| Crystal | Space group | System | Functional | Work function [eV] |
|---|---|---|---|---|
| Zr2Zn | I4/mmm | (103) surface, ending in Zr2Zn over Zr2Zn | r2SCAN | 4.18 |
| YMnRuSi2 | I-4m2 | (001) surface, ending in Si over MnRu | r2SCAN | 4.84 |